r2SCAN gives SrAu2Zn2 in I4/mmm a ρ of 9.52 g cm⁻³, an E_coh per atom of 2.86 eV per atom and a D(E_F) of 0.415 per eV per atom. r2SCAN+rVV10 predicts that CsHgAlTe3 in C2/m has a ρ of 5.47 g cm⁻³, an energy relative to the most stable decomposition products of 56 meV atom⁻¹ and an E_coh per atom of 2.79 eV per atom.